Computed values

At the r²SCAN+U+rVV10 level, a (001)-oriented surface of MgFe₂O₄ (magnesium ferrite) (R-3m, #166) shows a surface energy σ of 0.40 J/m².
According to r2SCAN, an interstitial H atom in CaMgSn (Pnma, #62) has a binding energy of a single interstitial H atom of -0.28 eV, a relaxation volume of one H interstitial of 2.9 Å³ and a change in total magnetic moment of the cell on adding one H atom of 0.00 Bohr magnetons.
At the r2SCAN level, Pa₄N₅Te₃ (P4/nmm, #129) shows a ΔHf of -1.77 eV per atom.
At the r2SCAN level, Fe₆Al₇ (R-3m, #166) shows a vF (rms) of 1.39 10⁵ m/s, an ωp,a of 1.00 eV, a plasma frequency for light polarized along b of 1.00 eV and a plasma frequency along the c axis of 0.93 eV.
According to HSE06, BeZn₂Si₃As₆ (C2, #5) has a calculated VBM–CBM gap of 1.75 eV.
According to r2SCAN, the CaPt₂Al₂(103) surface (I4/mmm, #139) has a surface energy σ of 1.19 J/m².
According to r2SCAN, Ca6TiO8 (Fm-3m) has a ρ of 3.31 g/cm^3, an E_hull (compound itself excluded from the hull) of 15 meV per atom and an E_coh of 5.94 eV per atom.
At the HSE06 level, LiMgNiZn₃ (C2, #5) shows a calculated VBM–CBM gap of 0.00 eV.
According to r2SCAN, Ta₃Co₂Au₂ (I4/mmm, #139) has a bulk modulus of 195 GPa.
According to r²SCAN+rVV10, Na₆Ag₄Mg₅Si₅O₂₀ (I-4, #82) has a ΔHf of -2.40 eV per atom.
According to a learned potential, on a structure that the potential relaxed and DFT didn't, CsIr₂Si₂ (I4/mmm, #139) has an equilibrium volume V0 from ML force field relaxation only (no DFT relaxation) of 23.07 Å3/atom, a MLIP formation energy (MLIP-relaxed structure, no DFT relaxation) of -0.365 eV per atom and a MLIP energy above competing phases (MLIP-relaxed structure, no DFT relaxation) of 174 meV per atom.
According to r²SCAN+rVV10, KLa3TeSe2 (P4/nmm) has a volume per atom of 36.2 Å3/atom.